| Formula | Symmetry | Method | Reflectance (450 nm) [%] | Reflectance (550 nm) [%] | Reflectance (633 nm) [%] | Reflectance (650 nm) [%] |
|---|---|---|---|---|---|---|
| Pd3Cu2As | Cmmm, #65 | DFT (r2SCAN) | 54 | 60 | 63 | 63 |
| LaAgIn2 | Cmcm, #63 | DFT (r2SCAN) | 52 | 58 | 60 | 60 |
| MnAl2 | Cmmm, #65 | DFT (r2SCAN) | 58 | 59 | 61 | 60 |
| BaNi2Zn | Pmma, #51 | DFT (r2SCAN) | 52 | 52 | 54 | 54 |
| Ni4In3Ga2 | C2/m | DFT (r2SCAN) | 47 | 51 | 53 | 53 |
| Sr2Eu2Bi2O | I4/mmm, #139 | r²SCAN+rVV10 | 37 | 32 | 31 | 30 |
| NbRhPtZn | I-4m2, #119 | DFT (r2SCAN) | 56 | 54 | 51 | 51 |
| Ta4BAs | P4/mcc, #124 | DFT (r2SCAN) | 52 | 54 | 55 | 55 |
| AlTa4S8 | P63/mmc, #194 | DFT (r2SCAN) | 38 | 34 | 28 | 27 |
| CaMg9Ag2 | I41/amd, #141 | DFT (r2SCAN) | 78 | 77 | 79 | 80 |
| Ag2InBi2 | P21/m | r²SCAN+rVV10 | 76 | 75 | 75 | 76 |
| Zr2CuIn | I4/mmm, #139 | DFT (r2SCAN) | 46 | 46 | 50 | 52 |
| Ca4CuGa | I422, #97 | DFT (r2SCAN) | 59 | 75 | 74 | 73 |
| Hf4VFe5 | P4/mmm | DFT (r2SCAN) | 48 | 51 | 52 | 52 |
| Pd2Pt3Sn2 | C2/m, #12 | DFT (r2SCAN) | 54 | 58 | 59 | 59 |
| SrPd4Al6 | P-6m2, #187 | DFT (r2SCAN) | 53 | 64 | 70 | 70 |
| ScZr2Al2 | P4/mbm, #127 | DFT (r2SCAN) | 39 | 42 | 46 | 47 |
| Pd12Sn3As | P4/mmm, #123 | DFT (r2SCAN) | 65 | 67 | 66 | 66 |
| CaAuZnGa2 | Imm2, #44 | DFT (r2SCAN) | 55 | 63 | 58 | 56 |
| CaScBi2 | R-3m, #166 | r²SCAN+rVV10 | 30 | 35 | 40 | 40 |
| Sr3Pd3Zn2 | Cmcm | DFT (r2SCAN) | 45 | 55 | 58 | 58 |
| Ru2TaGe | I4/mmm, #139 | DFT (r2SCAN) | 54 | 51 | 50 | 50 |
| Pd2InS3 | P-3m1 | DFT (r2SCAN) | 50 | 44 | 41 | 41 |
| FePt2Be | P4/mmm, #123 | DFT (r2SCAN) | 55 | 55 | 56 | 56 |